Simulation summary

Crystal & Case & Functional & Remark & Result \\
\hline
reconstructed clean monoclinic HfO2(001) in which each replaced O then gave way to 2 Cl, at 2.8 per nm² & recoil ejection of Hf from the surface, θ = 0° kick along the outward normal to Hf, anchored by 4 Hf-O and 2 Hf-Cl bonds, 3.39 Å below the highest atom, 1.06 nm² cell, 0 K & HSE06 on r2SCAN geometries & not checked against measurements & E_removal (neutral Hf to infinite separation, unrelaxed) 23.94 eV \\
HF-treated Si(110) (starting termination of one H per top Si, uptake of 2.4 HF per nm²) & recoil ejection of SiF3 from the surface, T = 0 K, supercell area 1.25 nm², outward normal recoil of the whole SiF3 species, with its Si atom 0.95 Å deeper than the topmost atom and 1 Si–Si bond to the surface & HSE06 on r2SCAN geometries & the same calculation in r2SCAN missed its lab check on differences between elements' cohesive energies & neutral SiF3 removal energy at frozen geometry 3.08 eV \\
initially clean Al(110) with 17.8 Br atoms added per nm² & recoil ejection of Br from the surface, outermost Br coordinated to 1 Al of the surface, kicked straight out along the normal, lateral cell area 0.90 nm², 0 K & PBEsol on r2SCAN geometries & the same calculation in r2SCAN missed its lab check on differences between elements' cohesive energies & E_removal (neutral Br to infinite separation, unrelaxed) 3.97 eV \\
initially clean Mo(100) with 7.6 N atoms added per nm² & recoil ejection of N from the surface, N atom 0.03 Å below the topmost atom, with 4 N-Mo bonds to the surface, recoil along the outward surface normal, 0.79 nm² cell, 0 K & r²SCAN & this method missed its lab check on differences between elements' cohesive energies & E_removal (neutral N to infinite separation, unrelaxed) 7.09 eV \\
initially clean W(110) with 4.7 O atoms added per nm² & recoil ejection of W from the surface, kick along the outward normal to W, 10 W-W and 2 W-O bonds to the surface, 1.15 Å below the highest atom, 0.85 nm² cell at 0 K & r²SCAN & this method missed its lab check on differences between elements' cohesive energies; the free atom's calculated spin isn't the real one's & E_removal (neutral W to infinite separation, unrelaxed) 10.97 eV \\
α-cristobalite SiO2(101) with 4.9 single silanols per nm², then modified (added HCl: 2.5 per nm²) & recoil ejection of H3O from the surface, kick along the outward normal to the group H3O as a whole, which has no covalent bonds to the surface and whose O lies 0.99 Å below the highest atom, 1.63 nm² cell at 0 K & r2SCAN+rVV10 on r2SCAN geometries & not checked against measurements; it's an ion on the surface but leaves neutral, so this includes moving an electron & neutral H3O removal energy at frozen geometry 6.39 eV \\
hydroxylated α-Al2O3(0001), with 15.3 bridging OH per nm², then modified (added HF: 0.7 per nm²) & recoil ejection of F from the surface, F atom 3.22 Å below the topmost atom, with 2 F-Al bonds to the surface, recoil along the outward surface normal, 1.37 nm² cell, 0 K & r²SCAN & not checked against measurements & E_removal (neutral F to infinite separation, unrelaxed) 7.75 eV \\
AlN(0001) partially F-terminated, 3 F to every 4 top-layer Al & recoil ejection of F from the surface, F atom 0.49 Å below the topmost atom, with 2 F-Al bonds to the surface, recoil along the outward surface normal, 1.00 nm² cell, 0 K & RPBE on r2SCAN geometries & not checked against measurements & E_removal (neutral F to infinite separation, unrelaxed) 6.68 eV \\